Computed values

HfZr$_3$Sb$_2$As$_2$ in P3m1, neutral Zr vacancy defect (site 3 of 3), calculated in a cell of 32 atoms by r2SCAN -> mean outward shift of the defect site's first shell of neighbours -0.070 Å, largest shift of a host atom 0.083 Å
Pt$_5$Ni$_4$(001) surface in C2/m, 15.1 Å slab by PBEsol -> work function 5.01 eV
MgSn$_4$Te$_5$(11-20) surface in R-3m, 8.8 Å slab by HSE06 (remark: doubtful: it includes the strain energy of another functional's geometry) -> surface energy 0.17 J/m2
Ta$_3$MoS$_6$Se$_2$ in Imm2, neutral native Se interstitial, calculated in a cell of 24 atoms by HSE06+D3(BJ) -> density of states within about 0.4 eV of the Fermi level 0.231 states/eV per atom
NbNiGe in I4/mmm, (001) surface, 19.3 Å film by PBEsol -> density of states within about 0.2 eV of the Fermi level 0.689 states/eV per atom
V$_5$Se$_4$ in I4/m, Ag substituting for vanadium (12-fold site), sublattice concentration 1/15 by r2SCAN+SOC -> density of states within about 0.4 eV of the Fermi level 0.759 states/eV per atom
CaO$_2$ in Pna2$_1$ by HSE06 -> calculated band gap 5.90 eV
Zr2AuAl2 in P4/mbm, Pd substituting for Au, 1 in 8 by r2SCAN -> density of states within about 0.4 eV of the Fermi level 0.388 states/eV per atom